DFT results

lanthanum platinum germanide LaPtGe (space group I41md, #109), (1 1 0) slab, thickness t = 6.1 Å by PET-OMat-S (machine-learned potential) => surface formation energy 0.93 J/m2
ScFeCl6 (space group R3), sheet, 1 layer by LAK => magnetic moment per atom 0.62 μB/atom
gallium telluride Ga2Te3 (space group Cc, #9) by PBEsol+D3 (remark: doubtful: it includes the strain energy of another functional's geometry) => heat of formation -0.25 eV/atom; vs experiment: Ga2Te3 (F-43m): formation enthalpy -199 kJ/mol (298 K, calorimetry)
ordered PtS0.5Te0.5, neutral point defect V_Te in a sheet, 36 atoms per supercell, pure elements as reference by LDA (remark: doubtful: a reported test of magnetic order or of stability may not show what is said of it) => defect formation energy 1.34 eV
Al2Ga2Lu3O12Sc (space group R3, #146) by r²SCAN => heat of formation -3.23 eV/atom
indium selenide InSe (space group R3m, #160), two-dimensional (2D) nanosheet, 3 ML by optB88-vdW => theoretical lowest direct bandgap 0.800 eV; vs experiment: bulk InSe (rhombohedral, R3m): smallest direct gap 1.35 eV
ordered K2Se1.5S1.5 (space group P1, #1) by PET-MAD-S 1.6 (machine-learned potential) => cell volume per atom 29.7 Å³/atom
hexagonal Y2O2S (space group P-3m1), (11-20) surface, 5.6 Å film by HSE06@PBE => CBM depth below vacuum 1.73 eV